Simulation summary

We ran MS1 on aluminum on the nickel site (Al_Ni) in HfNiP₂ (P4/nmm) (1 in 8) and found that its electronic DOS in a window of about ±0.4 eV centered on the Fermi energy is 0.290 states/eV per atom.
When D1a Ni₄W is calculated with HSE06, the electronic DOS in a window of about ±0.4 eV centered on the Fermi energy is 0.533 states/eV per atom.
We ran r2SCAN+rVV10 on chromium on the tungsten site (Cr_W) in WNb₅C₃ (P3m1) (1 in 4) and found that its electronic DOS in a window of about ±0.4 eV centered on the Fermi energy is 0.409 states/eV per atom.
We ran r2SCAN+rVV10 on MnTa₃Mg₄N₈ (R3̄m) and found that its electronic DOS in a window of about ±0.4 eV centered on the Fermi energy is 0.254 states/eV per atom, its DOS spin polarization near EF is 31.53 % and its maximum site-projected spin moment is 3.964 μ_B.
When cadmium on the magnesium site (Cd_Mg) (14-fold site) in AlAg₄Mg₃ (I4/mmm) (1 in 15) is calculated with LDA, the electronic DOS in a window of about ±0.4 eV centered on the Fermi energy is 0.244 states/eV per atom.
When nickel on the ruthenium site (Ni_Ru) in tetragonal perovskite RuSrO₃ (I4/mcm) (1 in 8) is calculated with r2SCAN, the electronic DOS in a window of about ±0.4 eV centered on the Fermi energy is 0.221 states/eV per atom, the DOS spin polarization near EF is -80.31 %, the net spin magnetization integrated over the cell is 18 μ_B and the maximum site-projected spin moment is 1.697 μ_B.
When Ti5Te4 (I4/m) is calculated with HSE06, the electronic DOS in a window of about ±0.4 eV centered on the Fermi energy is 0.604 states/eV per atom.
We ran r2SCAN on Nb₂O₃ (C2/c) and found that its electronic DOS in a window of about ±0.4 eV centered on the Fermi energy is 0.244 states/eV per atom.
We ran r2SCAN on a neutral silicon-on-magnesium antisite defect (Si_Mg) in AgLaMgSi₂ (I4̄m2) (25-atom cell) and found that its electronic DOS in a window of about ±0.4 eV centered on the Fermi energy is 0.394 states/eV per atom.
When zinc on the indium site (Zn_In) (8-fold site) in In₅Ru₄La₉ (I4/mmm) (1 in 10) is calculated with HSE06, the electronic DOS in a window of about ±0.4 eV centered on the Fermi energy is 0.557 states/eV per atom.
When bismuth on the arsenic site (Bi_As) (4-fold site) in Pd₄La₂As₃Te (P4̄m2) (8.33% Bi) is calculated with HSE06, the electronic DOS in a window of about ±0.4 eV centered on the Fermi energy is 0.364 states/eV per atom.
We ran PBEsol on InZnAg (P3m1) and found that its electronic DOS in a window of about ±0.4 eV centered on the Fermi energy is 0.339 states/eV per atom.